magnesium-doped tetragonal Hf0.5Zr0.5O2 (space group P42/nmc) with Mg on 3.12% of its cation sites and compensating vacancies on 1.56% of its O sites (Zr16Hf15MgO63 SQS supercell, one configuration, matched to the polar phase's (001) plane at -2% biaxial strain, own lowest-energy orientation) was studied in r²SCAN (remark: the same calculation in r2SCAN+rVV10 missed its lab check; the tetragonal cell has distorted in this method), where its total energy relative to the ferroelectric orthorhombic (Pca2_1) film equals 32.5 meV per formula unit.